First-principles data

Formula	Symmetry	Case	Functional	Remark	Integrated p spin density inside the atomic PAW sphere [electrons]
α-quartz SiO2	P3221	interstitial F, charge 0, spin 1/2, about C1 symmetry, nucleus: O with 2 Si at 1.68 to 2.04 Å, with the most spin	HSE	-	0.663
monoclinic HfO2	-	pair made of an O self-interstitial and Hf-site Si (O_i–Si_Hf), charge +1, spin 1/2, about C1 symmetry, nucleus: O with 1 Si at 1.77 Å and 2 Hf at 2.08 to 2.18 Å, 2.28 Å from the atom with the most spin	HSE	-	0.073
beta-Si3N4	P63/m	Mn on Si's site, charge -1, spin 2, about Cs symmetry, nucleus: N with 2 Si at 1.69 Å and 1 Mn at 1.89 Å, 1.89 Å from the atom with the most spin	HSE	-	0.008
Si2N2O	Cmc21	Cu on Si's site, charge +1, spin 2, about C1 symmetry, nucleus: N with 2 Si at 1.74 to 1.75 Å and 1 Cu at 1.97 Å, 1.97 Å from the atom with the most spin	HSE	-	0.578
beta-Ga2O3	C2/m	Ga-site Cu (Cu_Ga), charge 0, spin 1, on the Ga site with 6 O at a mean 2.00 Å, about Cs symmetry, nucleus: O with 2 Ga at 1.84 to 1.94 Å and 1 Cu at 1.97 Å, 1.97 Å from the atom with the most spin, mean of 2 alike	HSE	-	0.149
α-Al2O3	R-3c	vacancy of Al, charge +3, spin 2, about C1 symmetry, nucleus: O with 3 Al at 1.84 to 1.94 Å, 2.73 Å from the atom with the most spin	HSE	a lower, rearranged state exists; the state is in doubt; the ground state is unsure	0.577
InGaZnO4	P2/m	Sn on Ga's site next to interstitial O, Ga and Zn ordered in rows, charge 0, spin 1/2, about C1 symmetry, nucleus: O with 1 Ga at 1.84 Å, 2 Zn at 2.14 to 2.15 Å and 1 In at 2.38 Å, with the most spin	HSE	this charge is never the stable one	0.460
monoclinic ZrO2	P2_1/c	Zr-site As (As_Zr), charge 0, spin 1/2, about C1 symmetry, nucleus: O with 1 As at 1.81 Å and 2 Zr at 2.16 to 2.21 Å, 1.81 Å from the atom with the most spin	HSE	this charge is never the stable one	0.110
wurtzite ZnO	-	pair made of a Zn self-interstitial and O-site N (Zn_i–N_O), charge +2, spin 1/2, about C1 symmetry, nucleus: O with 4 Zn at 1.92 to 2.02 Å, 3.22 Å from the atom with the most spin	HSE	-	0.037
wurtzite AlN	-	pair made of an Al-site vacancy and N-site O (V_Al–O_N), charge -1, spin 1/2, about C1 symmetry, nucleus: N with 3 Al at 1.86 to 1.88 Å, with the most spin	HSE	-	0.507
anatase TiO2	-	Ti-site Al (Al_Ti), charge +1, spin 1, about Cs symmetry, nucleus: O with 3 Ti at 1.91 to 2.02 Å, 2.71 Å from the atom with the most spin, mean of 2 alike	HSE	a lower, rearranged state exists	0.047